Ni(CH2CHCH2)Cp adsorbed on Al/Ni-terminated NiAl(110) precovered with 22.4 Ni per nm², slab cell with a surface area of 0.94 nm² by rev-vdW-DF2 → shortest bond from adsorbate Ni to surface Ni 2.42 Å, shortest bond from adsorbate C to surface Ni 2.01 Å, longest C-C bond length within the adsorbate 1.47 Å, longest Ni-C bond length within the adsorbate 2.10 Å